{"compound": "bare α-Al2O3(0001)", "system": "F atom (bonded to B, and to Al of the surface) of intact adsorbed BF3, coverage 0.73 per nm²", "method": "HSE06 ΔSCF on r2SCAN+rVV10 geometries", "remark": "its lab check passed, but had no case like this; partly dissociated, with a bond stretched by over 18%", "core-level F 1s binding energy (from the vacuum level of the adsorbate-free surface, calibrated to one measured line) [eV]": 691.89}
{"compound": "the C40 NbSi2(0001) / 6.7 O atoms per nm² / C40 NbSi2(0001) junction", "system": "listed from the bottom up, close-packed rows parallel", "method": "DFT-PBEsol", "remark": "the same calculation in r2SCAN missed its lab check; an idealized interface; the parted faces rebuild", "work of separation (at the weakest cut) [J/m²]": 2.49}
{"compound": "the gas-phase reaction Si2Cl6 + NH3 → Si(SiCl3)Cl2(NH2) + HCl", "method": "CCSD(T)//PBE0-D3(BJ)", "reaction enthalpy at 298 K [kJ/mol]": 19.1}
{"compound": "monoclinic InGaZnO4", "space_group": "P2/m", "system": "F substituting for O adjacent to Li substituting for Zn, Ga and Zn ordered in rows, charge +2, spin 1, on the O site with 3 In and 1 Zn at a mean 2.12 Å, about C1 symmetry, nucleus: In with 6 O at 2.14 to 2.23 Å, 4.56 Å from the atom with the most spin", "method": "r2SCAN on HSE06 geometries", "remark": "the isotropic part lacks core polarization", "isotropic ¹¹⁵In hyperfine coupling a [MHz]": -23.3, "axial ¹¹⁵In hyperfine coupling b (A∥ = a + 2b) [MHz]": 0.35}
{"compound": "the reaction Al(EtCp)Cl2* → Al(EtCp)Cl* + Cl* on Al/Ni-terminated NiAl(110)", "method": "r2SCAN+rVV10//rev-vdW-DF2", "remark": "the same calculation in rev-vdW-DF2 missed its lab check", "activation barrier from the adsorbed reactant [eV]": 0.21, "energy of the transition state relative to the gas-phase reactant [eV]": -1.55}
{"compound": "near-interfacial V_O in an amorphous SiO2/InGaZnO4 bilayer, both layers amorphous", "system": "site with 2 In and 2 Zn neighbors in amorphous InGaZnO4, 5.3 Å away from interface 2", "method": "TASK", "remark": "one site in one model; shallow levels aren't counted; a lower structure may be missing", "stable charge with the Fermi level at the VBM of amorphous InGaZnO4 [e]": 2, "stable charge with the Fermi level at the CBM of amorphous InGaZnO4 [e]": 0.00}
{"compound": "rock salt Al0.67Sc0.33N with Gd on 2.08% of the cation sites", "system": "stress-free, one quasi-random Al31Sc16GdN48 cell", "method": "DFT-PBEsol", "remark": "the same calculation in HSE06 missed its lab check; 4f levels left out", "theoretical band gap (counting any defect levels) [eV]": 0.97}
{"compound": "the reaction Mo(CH3)I3* → MoI3* + CH3* on Mo(110)", "method": "RPBE//rev-vdW-DF2", "remark": "DFT didn't follow the whole path; the saddle is mainly another motion than the bond's breaking; further bonds break past the saddle", "activation barrier from the adsorbed reactant [eV]": 0.53}